First-principles data

According to r2SCAN, a nanosheet of BiSbTe3 has a computed Eg of 1.0 eV.
According to GFN1-xTB (tight binding), neutral tungsten on the selenium site (WSe) (site 2 of 4) in NbW3Se8 [#187] (36 atoms per supercell) has a DOS within ~0.4 eV of EF of 0.392 states/eV per atom.
According to PBE, a neutral vacant sulfur site (VS) (site 2 of 3) in Cd3ZnS3Se [#156] (32 atoms per supercell) has a computed widest DOS gap near the Fermi level EF of 1.464 eV and a computed E_LUMO − E_HOMO of 1.464 eV.
At the LAK level, Ta substituting for Zr in ZrV2 [I41/amd] (under +2.4% of biaxial strain in the (001) plane, 25% Ta) shows a DOS within ~0.4 eV of EF of 1.812 states/eV per atom.
At the PBEsol level, a germanium-for-phosphorus substitution (GeP) in zincblende AlP (1-in-16 replacement) shows a cell parameter a of 5.488 Å, a ⟨dNN⟩ (dopant site, 4-fold coordination) of 2.435 Å and a relative change in volume per atom of 0.958 %.
According to LDA, a bismuth-for-nickel substitution (BiNi) in MnNiF4 [#65] (1-in-4 replacement) has a total spin moment per cell of 15 Bohr magnetons and a largest on-site spin moment of 4.539 Bohr magnetons.
At the Stillinger-Weber (force field) level, sphalerite-type CdSe shows a Hill-averaged shear modulus GH of 31.25 GPa, an isotropic Young's modulus in the Voigt–Reuss–Hill (VRH) scheme of 78.48 GPa, an elastic stiffness coefficient c11 of 87.51 GPa, an elastic stiffness coefficient c12 of 36.53 GPa, an elastic stiffness coefficient c44 of 35.82 GPa and a Poisson's ratio (Hill) of 0.256. In experiments on CdSe (F-43m), the Young's modulus is 53 GPa (film, on GaSb (211)B substrate, nanoindentation). In experiments on CdSe (P63mc), the shear modulus is 15.3 GPa and the Poisson's ratio is 0.37.
According to r2SCAN+D3(BJ), a nanosheet of Nb2CS2 [#166] (thickness of 2 layers) (remark: doubtful) has a WF of 5.7 eV.
According to PBE, PtZnAl4 [#97] has a DOS within ~0.2 eV of EF of 0.349 states/eV per atom.
At the MACE-MPA-0+D3(BJ) (machine-learned potential) level, Ga4TeSe2S [#8] shows a bulk elastic modulus of 32 GPa.
According to PBEsol, a neutral vacant lithium site (VLi) (13-fold site) in Li2Si [#166] (24-atom host supercell, Si-rich regime) has a defect formation energy of 0.9 eV.
According to PET-OMAD-S+D3(BJ) (machine-learned potential), a (001) slab of NaBiO2 [#15] (9.6 Å slab) has an E_surf of 0.7 J m-2.
According to rev-vdW-DF2, the (010) surface of Sc4InN5 [Immm] (6.8 Å film) has an ionization potential (IP) of 4.1 eV.
According to PBE, InAlO3 [#160] has an elastic stiffness coefficient c33 of 301.5 GPa, an elastic stiffness coefficient c44 of 100.9 GPa, a Poisson's ratio (Hill) of 0.296, a longitudinal wave velocity of the polycrystalline aggregate of 7.269 km/s, an aggregate shear-wave velocity VS of 3.911 km/s and a Debye temperature from elastic constants of 580.3 K.
At the MS2 level, Pb2GeSi3C3Sn3 [Cm] (remark: doubtful: it includes the strain energy of another functional's geometry) shows an excess enthalpy over a mechanical mixture of Cm GeSiCSn and Cm PbSiCSn of 62.5 meV/atom.
According to PBE, SrRuO3 [#63] has a DOS within ~0.4 eV of EF of 0.688 states/eV per atom.
According to PBEsol, a phosphorus-for-selenium substitution (PSe) (6-fold site) in Bi2Se [#164] (1-in-12 replacement) has an energy of substitution of 1.3 eV.
At the PBE level, the (0001) surface of α-Al2O3 [R-3c] (4.4 Å film) shows an ionization potential (IP) of 5.5 eV.
At the LAK level, RbWN2F [#123] shows a DOS within ~0.4 eV of EF of 0.320 states/eV per atom.
At the PBEsol level, the (0001) surface of CoTiO3 [R-3] (4.6 Å film) shows a mean nearest-neighbour distance of 1.845 Å, a film thickness (nucleus to nucleus) of 2.386 Å and a minimum interatomic distance of 1.821 Å.
At the revPBE level, CuAuSn [I4/mmm] shows a computed Eg of 0.0 eV.
According to PBEsol, a tellurium-for-bromine substitution (TeBr) in CuAgBr2 [#115] (1-in-16 replacement) has a cell parameter a of 4.057 Å, a cell length c of 6.136 Å and a relative change in volume per atom of 0.854 %.
According to PBE, BaSrHfTiO6 [Pmmm] has a cell volume per atom of 14 Å3/atom.
At the PBEsol level, a (110) slab of TiCoCuAl [#99] (6.0 Å slab) shows a WF of 4.3 eV.